Zr2Ge2PCl (P4mm), Sn substituting for Ge, 1 in 8 / DFT (PBE) / cell parameter a: 3.727 Å / c lattice constant: 8.117 Å / average of the 8 shortest interatomic distances from the doping site: 2.825 Å / relative change in volume per atom: 1.902 %